First-principles data

Al4Ga2PdLa in P4/mmm, tetragonal by r²SCAN → ρab (phonon-limited, 300 K) 13.79 μΩ-cm, 300 K lattice-scattering resistivity along c 23.54 μΩ-cm, electron-phonon interaction constant lambda 0.247, electron mean free path at 300 K 16.64 nm